Computed values

Task: estimate the transition-state theory on rev-vdW-DF2//r2SCAN+rVV10 result for the reaction LaCp3 → C15H14La* + H* (by C-H scission, on the surface's metal atoms; LaCp3 = tris(cyclopentadienyl)lanthanum) on TiN (100), bare (A = 1.16 nm², P = 10 Pa) (remark: this method missed its lab check on sticking probabilities; assumes that the H is carried off).
Answer: log10 of the site-normalized net reaction rate in s⁻¹ at 150 °C, with competing channels neglected -2.1, log10 of the site-normalized net reaction rate in s⁻¹ at 250 °C, with competing channels neglected -1.9, log10 of the site-normalized net reaction rate in s⁻¹ at 350 °C, with competing channels neglected -1.8 and log10 of the site-normalized net reaction rate in s⁻¹ at 450 °C, with competing channels neglected -1.6

Task: estimate the transition-state theory on r2SCAN+rVV10 result for the reaction [C2H3O2]* + Hf(MeCp)2Me2 → Me* + [C2H3O2]Hf(MeCp)2Me* (Hf(MeCp)2Me2 = dimethylbis(methylcyclopentadienyl)hafnium) at a full inhibitor layer of acetic acid (bound by AcOH → C2H3O2* + ½ H2; 7.4 per nm²) on bare W(110) (1.48 nm² cell, gas at 10 Pa) (remark: not checked against measurements; from a constrained structure, not a true saddle; the final products' energy is unknown; with estimated vibrations).
Answer: log10 of the site-normalized net reaction rate in s⁻¹ at 150 °C, with competing channels neglected -77.5, log10 of the site-normalized net reaction rate in s⁻¹ at 250 °C, with competing channels neglected -63.3 and log10 of the site-normalized net reaction rate in s⁻¹ at 350 °C, with competing channels neglected -53.7

Task: estimate the transition-state theory on optB88-vdW//r2SCAN+rVV10 result for the reaction O-H* + InMe3 → O-InMe2* + CH4 (InMe3 = trimethylindium) at a full inhibitor layer of aniline (bound by aniline + OH* → C6H6N* + H2O; 4.5 per nm²), less one molecule per cell, on amorphous Al2O3 with 7.2 OH per nm² (1.11 nm² cell, gas at 10 Pa) (remark: not checked against measurements; one patch of a glass that a learned potential made; the slab has a lower form; with estimated vibrations).
Answer: log10 of the site-normalized net reaction rate in s⁻¹ at 150 °C, with competing channels neglected -5.5, log10 of the site-normalized net reaction rate in s⁻¹ at 250 °C, with competing channels neglected -5.1 and log10 of the site-normalized net reaction rate in s⁻¹ at 350 °C, with competing channels neglected -4.8

Q: What does transition-state theory on r2SCAN+rVV10 give for the reaction O-H* + HfCl4 → O-HfCl3* + HCl at a full inhibitor layer of butyltrihydroxysilane (bound by Si(nBu)(OH)3 + OH* → SiC4H11O3* + H2O; 4.2 per nm²) on amorphous HfO2 with 6.7×10¹⁴ OH/cm² (A = 1.19 nm², P = 10 Pa) (remark: not checked against measurements; an unconfirmed saddle; one patch of a glass that a learned potential made; other bonds change too; the reference layer relaxed to a lower form; with estimated vibrations)?
A: The log10 of the site-normalized net reaction rate in s⁻¹ at 150 °C, with competing channels neglected is -6.9, the log10 of the site-normalized net reaction rate in s⁻¹ at 250 °C, with competing channels neglected is -5.8 and the log10 of the site-normalized net reaction rate in s⁻¹ at 350 °C, with competing channels neglected is -5.1.

Task: estimate the transition-state theory on optB88-vdW//r2SCAN+rVV10 result for the reaction [C5H7O2]* + Ru(tmm)(CO)3 → [C5H7O2]Ru(tmm)(CO)2* + CO (Ru(tmm)(CO)3 = tricarbonyl(trimethylenemethane)ruthenium) at a full inhibitor layer of acetylacetone (enol) (bound by Hacac → C5H7O2* + ½ H2; 2.7 per nm²) on bare Cu(111) (1.48 nm² cell, gas at 10 Pa) (remark: not checked against measurements; from a constrained structure, not a true saddle; the final products' energy is unknown; with estimated vibrations).
Answer: log10 of the site-normalized net reaction rate in s⁻¹ at 150 °C, with competing channels neglected -19.1, log10 of the site-normalized net reaction rate in s⁻¹ at 250 °C, with competing channels neglected -15.7 and log10 of the site-normalized net reaction rate in s⁻¹ at 350 °C, with competing channels neglected -13.3

Q: What does transition-state theory on r2SCAN+rVV10 give for the reaction Ru(EtCp)2 → C14H17Ru* + H* (by C-H scission; Ru(EtCp)2 = bis(ethylcyclopentadienyl)ruthenium) at a full inhibitor layer of p-toluidine (bound by toluidine → C7H8N* + ½ H2; 1.9 per nm²), less one molecule per cell, on bare Ru(0001) surface (A = 1.57 nm², P = 10 Pa) (remark: not checked against measurements; a higher saddle may lie on the way; assumes that the H is carried off; with estimated vibrations)?
A: The log10 of the site-normalized net reaction rate in s⁻¹ at 150 °C, with competing channels neglected is -0.1, the log10 of the site-normalized net reaction rate in s⁻¹ at 250 °C, with competing channels neglected is 2.4 and the log10 of the site-normalized net reaction rate in s⁻¹ at 350 °C, with competing channels neglected is 3.8.

Q: What does transition-state theory on rev-vdW-DF2//r2SCAN+rVV10 give for the reaction O-H* + Mo(PhEt)2 → O-Mo(PhEt)(PhEt·H)* (Mo(PhEt)2 = bis(ethylbenzene)molybdenum) on amorphous WO3 slab with a surface OH density of 4.1 per nm², modeling the native oxide on tungsten (A = 1.46 nm², P = 10 Pa) (remark: this method missed its lab check on sticking probabilities; a lower path may exist; a spin crossing wasn't calculated; an electron probably moves on adsorption; one patch of a glass that a learned potential made; the adsorbed molecule is an ion; the path runs on past a lower product; the path was followed in a higher electronic state; the product can fall back, so it assumes a further step that takes 1 s; with estimated vibrations)?
A: The log10 of the site-normalized net reaction rate in s⁻¹ at 150 °C, with competing channels neglected is -8.9, the log10 of the site-normalized net reaction rate in s⁻¹ at 250 °C, with competing channels neglected is -9.1, the log10 of the site-normalized net reaction rate in s⁻¹ at 350 °C, with competing channels neglected is -10.2 and the log10 of the site-normalized net reaction rate in s⁻¹ at 450 °C, with competing channels neglected is -11.1.

Task: estimate the transition-state theory on rev-vdW-DF2//r2SCAN+rVV10 result for the reaction CoCp(CO)2 → Co(C5H5)(CO)* + CO* (CoCp(CO)2 = dicarbonyl(cyclopentadienyl)cobalt) at a full inhibitor layer of aniline (bound by aniline → C6H6N* + ½ H2; 2.0 per nm²) on bare Co(0001) (1.47 nm² cell, gas at 10 Pa) (remark: not checked against measurements; from a constrained structure, not a true saddle; the inhibitors move aside, over an unknown barrier; the top may be a constrained point on the way into the layer; with estimated vibrations).
Answer: log10 of the site-normalized net reaction rate in s⁻¹ at 150 °C, with competing channels neglected 1.2, log10 of the site-normalized net reaction rate in s⁻¹ at 250 °C, with competing channels neglected 0.7 and log10 of the site-normalized net reaction rate in s⁻¹ at 350 °C, with competing channels neglected 0.4

Task: estimate the transition-state theory on r2SCAN+rVV10 result for the reaction Mo(CO)2(NO)* + H2 → Mo(CO)(NO)(H2)* + CO on amorphous SiO2 with 4.1 OH per nm², carrying the product of O-H* + Mo(MeCp)(CO)2(NO) → O-Mo(CO)2(NO)* + MeCpH (A = 1.45 nm², P = 10 Pa) (remark: not checked against measurements; one patch of a glass that a learned potential made; the saddle may be that of another motion; the slab has a lower form).
Answer: log10 of the site-normalized net reaction rate in s⁻¹ at 150 °C, with competing channels neglected -13.1, log10 of the site-normalized net reaction rate in s⁻¹ at 250 °C, with competing channels neglected -9.9, log10 of the site-normalized net reaction rate in s⁻¹ at 350 °C, with competing channels neglected -7.8 and log10 of the site-normalized net reaction rate in s⁻¹ at 450 °C, with competing channels neglected -6.3

Q: What does transition-state theory on rev-vdW-DF2//r2SCAN+rVV10 give for the reaction MoCl5 → MoCl4* + Cl* at a full inhibitor layer of ethanol (bound by EtOH + OH* → C2H5O* + H2O; 4.5 per nm²), less one molecule per cell, on hydroxylated m-ZrO2(-111) with 4.5 bridging OH/nm² (A = 1.33 nm², P = 10 Pa) (remark: not checked against measurements; from a constrained structure, not a true saddle; in the adsorbed product the ligand only bridges to the surface; no saddle was found; other bonds change too; the product can fall back, so it assumes a further step that takes 1 s; with estimated vibrations)?
A: The log10 of the site-normalized net reaction rate in s⁻¹ at 250 °C, with competing channels neglected is 4.1, the log10 of the site-normalized net reaction rate in s⁻¹ at 400 °C, with competing channels neglected is 3.1 and the log10 of the site-normalized net reaction rate in s⁻¹ at 550 °C, with competing channels neglected is 0.0.

Task: estimate the transition-state theory on HSE06-D3(BJ)//r2SCAN+rVV10 result for the reaction Ge-H* + MoCl5 → Ge-MoCl4* + HCl at a full inhibitor layer of (dimethylamino)trimethylsilane (bound by SiMe3(NMe2) + H* → SiC3H9* + C2H7N; 3.3 per nm²), less one molecule per cell, on Si0.5Ge0.5(100) with Si-OH and Ge-H on every dimer, zigzagging between the two sides of the row (A = 1.22 nm², P = 10 Pa) (remark: not checked against measurements; an electron may have moved between the precursor and the surface; from a constrained structure, not a true saddle; its electronic state is in doubt; one random arrangement of the alloy; with estimated vibrations).
Answer: log10 of the site-normalized net reaction rate in s⁻¹ at 250 °C, with competing channels neglected -5.1, log10 of the site-normalized net reaction rate in s⁻¹ at 400 °C, with competing channels neglected -4.0 and log10 of the site-normalized net reaction rate in s⁻¹ at 550 °C, with competing channels neglected -3.2

Q: What does transition-state theory on rev-vdW-DF2//r2SCAN+rVV10 give for the reaction MoCl3(μ-O)* + H2 → MoHCl2(μ-O)* + HCl on Si(100)-(2×1), with one H on each dimer atom, carrying the product of MoOCl4 → MoOCl3* + Cl* (opening one of the surface's Si-Si bonds) (A = 1.18 nm², P = 10 Pa) (remark: not checked against measurements; a lower path may exist; other bonds change too; the precursor's own reaction is doubtful)?
A: The log10 of the site-normalized net reaction rate in s⁻¹ at 150 °C, with competing channels neglected is -9.0, the log10 of the site-normalized net reaction rate in s⁻¹ at 250 °C, with competing channels neglected is -6.8, the log10 of the site-normalized net reaction rate in s⁻¹ at 350 °C, with competing channels neglected is -5.4 and the log10 of the site-normalized net reaction rate in s⁻¹ at 450 °C, with competing channels neglected is -4.3.

Task: estimate the transition-state theory on ωB97M-V//r2SCAN+rVV10 result for the reaction HfCl4 → HfCl3* + Cl* at a full inhibitor layer of butanethiol (bound by BuSH + OH* → C4H9S* + H2O; 5.8 per nm²) on hexagonal La2O3(0001) surface with a hydroxyl density of 10.0 OH/nm² (A = 1.20 nm², P = 10 Pa) (remark: not checked against measurements; an unconfirmed saddle; includes a rearrangement of the surface; other bonds change too; the inhibitors move aside, over an unknown barrier; the product can fall back, so it assumes a further step that takes 1 s; the slab has a lower form; the surface has many forms, and lower ones may exist; with estimated vibrations).
Answer: log10 of the site-normalized net reaction rate in s⁻¹ at 150 °C, with competing channels neglected -25.6, log10 of the site-normalized net reaction rate in s⁻¹ at 250 °C, with competing channels neglected -23.4 and log10 of the site-normalized net reaction rate in s⁻¹ at 350 °C, with competing channels neglected -21.9

Q: What does transition-state theory on optB88-vdW//r2SCAN+rVV10 give for the reaction Ru(EtCp)2 → C14H17Ru* + H* (by C-H scission; Ru(EtCp)2 = bis(ethylcyclopentadienyl)ruthenium) on bare Rh(111) surface (A = 0.99 nm², P = 10 Pa) (remark: r2SCAN+rVV10 missed its lab check on sticking probabilities; a higher saddle may lie on the way; assumes that the H is carried off; crowded by its periodic images; its electronic state is in doubt; r2SCAN+rVV10's magnetism here may be an artefact; the adsorbed molecule has a nearly broken bond; with estimated vibrations)?
A: The log10 of the site-normalized net reaction rate in s⁻¹ at 150 °C, with competing channels neglected is 2.9, the log10 of the site-normalized net reaction rate in s⁻¹ at 250 °C, with competing channels neglected is 4.1, the log10 of the site-normalized net reaction rate in s⁻¹ at 350 °C, with competing channels neglected is 4.1 and the log10 of the site-normalized net reaction rate in s⁻¹ at 450 °C, with competing channels neglected is 4.1.

Task: estimate the transition-state theory on HSE06-D3(BJ)//r2SCAN+rVV10 result for the reaction Si-H* + Ru(PhEt)(Et-chd) → Si-Ru(PhEt)(Et-chd·H)* (Ru(PhEt)(Et-chd) = (1-ethyl-1,4-cyclohexadiene)(ethylbenzene)ruthenium) on 4H-SiC(0001), with one H on each top Si atom (0.98 nm² cell, gas at 10 Pa) (remark: r2SCAN+rVV10 missed its lab check on sticking probabilities; a lower path may exist; crowded by its periodic images; its electronic state is in doubt; on the hexagonally stacked one of this polytype's two terraces; the path was followed in a higher electronic state; the product can fall back, so it assumes a further step that takes 1 s; the saddle may be that of another motion; with estimated vibrations).
Answer: log10 of the site-normalized net reaction rate in s⁻¹ at 150 °C, with competing channels neglected -27.7, log10 of the site-normalized net reaction rate in s⁻¹ at 250 °C, with competing channels neglected -22.4, log10 of the site-normalized net reaction rate in s⁻¹ at 350 °C, with competing channels neglected -18.8 and log10 of the site-normalized net reaction rate in s⁻¹ at 450 °C, with competing channels neglected -16.2

Q: What does transition-state theory on r2SCAN+rVV10 give for the reaction O-H* + Ru(C6H6)(chd) → O-Ru(chd)(C6H6·H)* (Ru(C6H6)(chd) = (benzene)(1,3-cyclohexadiene)ruthenium) on β-Si3N4(0001) with 6.0 OH and 6.0 NH per nm² (1.50 nm² cell, gas at 10 Pa) (remark: this method missed its lab check on sticking probabilities; a lower path may exist; the product can fall back, so it assumes a further step that takes 1 s; the slab has a lower form; with estimated vibrations)?
A: The log10 of the site-normalized net reaction rate in s⁻¹ at 150 °C, with competing channels neglected is -19.8, the log10 of the site-normalized net reaction rate in s⁻¹ at 250 °C, with competing channels neglected is -18.9, the log10 of the site-normalized net reaction rate in s⁻¹ at 350 °C, with competing channels neglected is -18.3 and the log10 of the site-normalized net reaction rate in s⁻¹ at 450 °C, with competing channels neglected is -17.8.

Task: estimate the transition-state theory on optB88-vdW//r2SCAN+rVV10 result for the reaction [C5H14NSi]* + Si(OH)(OtBu)3 → OH* + [C5H14NSi]Si(OtBu)3* (Si(OH)(OtBu)3 = tris(tert-butoxy)(hydroxy)silane) at a full inhibitor layer of (dimethylamino)trimethylsilane (bound by SiMe3(NMe2) → SiC5H14N* + ½ H2; 2.0 per nm²) on bare Mo(110) (1.54 nm² cell, gas at 10 Pa) (remark: not checked against measurements; from a constrained structure, not a true saddle; the final products' energy is unknown; with estimated vibrations).
Answer: log10 of the site-normalized net reaction rate in s⁻¹ at 150 °C, with competing channels neglected -38.1, log10 of the site-normalized net reaction rate in s⁻¹ at 250 °C, with competing channels neglected -31.5 and log10 of the site-normalized net reaction rate in s⁻¹ at 350 °C, with competing channels neglected -27.0

Q: What does transition-state theory on optB88-vdW//r2SCAN+rVV10 give for the reaction MoOCl4 → MoOCl3* + Cl* on amorphous InGaZnO4 with 6.9×10¹⁴ OH/cm² (A = 1.16 nm², P = 10 Pa) (remark: r2SCAN+rVV10 missed its lab check on sticking probabilities; a higher saddle may lie on the way; includes a rearrangement of the surface; one patch of a glass that a learned potential made; other bonds change too; the adsorbed molecule has a nearly broken bond; the product can fall back, so it assumes a further step that takes 1 s; the product may have a lower form; the slab has a lower form)?
A: The log10 of the site-normalized net reaction rate in s⁻¹ at 150 °C, with competing channels neglected is -1.2, the log10 of the site-normalized net reaction rate in s⁻¹ at 250 °C, with competing channels neglected is -1.0, the log10 of the site-normalized net reaction rate in s⁻¹ at 350 °C, with competing channels neglected is -0.9 and the log10 of the site-normalized net reaction rate in s⁻¹ at 450 °C, with competing channels neglected is -0.8.

Task: estimate the transition-state theory on ωB97M-V//r2SCAN+rVV10 result for the reaction O-H* + HfCl4 → O-HfCl3* + HCl at a full inhibitor layer of ethanol (bound by EtOH + OH* → C2H5O* + H2O; 3.4 per nm²), less one molecule per cell, on OH-terminated a-MoO3 (4.1 OH/nm²) as a model for molybdenum native oxide (A = 1.46 nm², P = 10 Pa) (remark: not checked against measurements; from a constrained structure, not a true saddle; one patch of a glass that a learned potential made; the products lie above the transition state; with estimated vibrations).
Answer: log10 of the site-normalized net reaction rate in s⁻¹ at 150 °C, with competing channels neglected -0.3, log10 of the site-normalized net reaction rate in s⁻¹ at 250 °C, with competing channels neglected 2.3 and log10 of the site-normalized net reaction rate in s⁻¹ at 350 °C, with competing channels neglected 2.4

Task: estimate the transition-state theory on r2SCAN+rVV10 result for the reaction MoO2Cl2 → MoO2Cl* + Cl* at a full inhibitor layer of 3-hexyne (bound by hexyne + H* → C6H11*; 2.8 per nm²) on wurtzite CoO(0001) with 5.7 bridging OH per nm² (a model of cobalt's native oxide) (1.40 nm² cell, gas at 10 Pa) (remark: not checked against measurements; from a constrained structure, not a true saddle; other bonds change too; the top may be a constrained point on the way into the layer; with estimated vibrations).
Answer: log10 of the site-normalized net reaction rate in s⁻¹ at 250 °C, with competing channels neglected -9.0, log10 of the site-normalized net reaction rate in s⁻¹ at 400 °C, with competing channels neglected -7.2 and log10 of the site-normalized net reaction rate in s⁻¹ at 550 °C, with competing channels neglected -6.2

Q: What does transition-state theory on optB88-vdW//r2SCAN+rVV10 give for the reaction Mo(cht)(CO)2* + H2 → Mo(cht)(CO)2(H2) (which leaves the surface) on Cu2O(100) with 5.6 bridging OH per nm² (a model of copper's native oxide), carrying the product of Mo(cht)(CO)3 → Mo(cht)(CO)2* + CO (1.43 nm² cell, gas at 10 Pa) (remark: not checked against measurements; the reference surface relaxed to a lower form)?
A: The log10 of the site-normalized net reaction rate in s⁻¹ at 150 °C, with competing channels neglected is -5.6, the log10 of the site-normalized net reaction rate in s⁻¹ at 250 °C, with competing channels neglected is -3.7, the log10 of the site-normalized net reaction rate in s⁻¹ at 350 °C, with competing channels neglected is -2.5 and the log10 of the site-normalized net reaction rate in s⁻¹ at 450 °C, with competing channels neglected is -1.6.

Task: estimate the transition-state theory on HSE06-D3(BJ)//r2SCAN+rVV10 result for the reaction O-H* + Hf(NMe2)4 → O-Hf(NMe2)3* + HNMe2 (Hf(NMe2)4 = tetrakis(dimethylamido)hafnium) on rutile SnO2(110) terminated by 4.7 terminal and 4.7 bridging OH groups per nm² (A = 1.29 nm², P = 10 Pa) (remark: r2SCAN+rVV10 missed its lab check on sticking probabilities; a lower, reacted state exists; an electron probably moves on adsorption; an upper limit; includes a surface proton's move; its electronic state is in doubt; no saddle was found; sensitive to the slab's thickness).
Answer: log10 of the site-normalized net reaction rate in s⁻¹ at 150 °C, with competing channels neglected 4.1, log10 of the site-normalized net reaction rate in s⁻¹ at 250 °C, with competing channels neglected 4.1, log10 of the site-normalized net reaction rate in s⁻¹ at 350 °C, with competing channels neglected 4.0 and log10 of the site-normalized net reaction rate in s⁻¹ at 450 °C, with competing channels neglected 4.0

Q: What does transition-state theory on r2SCAN+rVV10 give for the reaction MoCl5 → MoCl4* + Cl* at a full inhibitor layer of butanal (bound by butanal → C4H7O* + ½ H2; 5.4 per nm²) on bare Pt(111) (1.67 nm² cell, gas at 10 Pa) (remark: not checked against measurements; a product has no bond to the surface, and might desorb; the adsorbed precursor is ionized, so this holds only at about one per cell; the inhibitors move aside, over an unknown barrier; the product can fall back, so it assumes a further step that takes 1 s; the reference layer relaxed to a lower form; with estimated vibrations)?
A: The log10 of the site-normalized net reaction rate in s⁻¹ at 250 °C, with competing channels neglected is -9.7, the log10 of the site-normalized net reaction rate in s⁻¹ at 400 °C, with competing channels neglected is -10.6 and the log10 of the site-normalized net reaction rate in s⁻¹ at 550 °C, with competing channels neglected is -11.1.